Simulation summary

Task: estimate the r2SCAN result for an additional He atom in a-Ti35Si22N43 (in one cell, at the most stable site, with nearby atoms N 2.47, Ti 2.49, N 2.58, N 2.60, N 2.66, Si 2.69, Si 2.75, N 2.76, N 2.76, Si 2.78, Ti 2.90, Ti 2.97, Ti 3.10, Ti 3.14 Å away) (remark: a learned potential made the glass).
Answer: vibrational frequency of He in the fixed host (lowest of three modes) 261 cm⁻¹, vibrational frequency of He in the fixed host (middle of three modes) 373 cm⁻¹ and vibrational frequency of He in the fixed host (highest of three modes) 423 cm⁻¹